1. trigonal Al₂Ca₂Se₅ (P3̄m1): LDA computed bandgap 0.74 eV
2. Mg2SeS (P3m1), 3 + 3 superlattice: HSE06 computed bandgap 3.77 eV
3. hexagonal CsICl₂ (cesium dichloroiodide) (P6₃/mmc), same cell size and shape as RbICl₂: WC computed bandgap 2.14 eV
4. Ti5Nb (Cmmm): PBEsol computed bandgap 0.00 eV
5. cubic Al₂RuTi (F4̄3m), under biaxial strain of +2.4% in the (001) plane: LDA computed bandgap 0.58 eV
6. tetragonal BaGe₂Sn₂ (I4/mmm): mBEEF computed bandgap 0.00 eV
7. tetragonal AlAs₂Ga₂P (I4̄m2), at 0.5 GPa: B3PW91 computed bandgap 2.51 eV
8. trigonal Ga₅InN₆ (P31m): HSE06 computed bandgap 2.63 eV